Calculated properties

* the reaction BH3* → BH2* + H* on Ru(0001) precovered with 23.6 B per nm², 1.02 nm² cell: rev-vdW-DF2 (remark: the layer has a lower arrangement that the search missed; the saddle has no imaginary mode on a rigid slab; counts from the reactant's rearranged layer; the top may be too high, as its layer is in a higher form than the reactant's; the search may have missed a lower arrangement of the layer) stretched B-H bond length in the TS geometry (bond breaking) 1.45 Å, net charge on the adsorbate at the saddle point (Bader partitioning) -0.21 e, zero-point energy contribution to the forward activation barrier -0.02 eV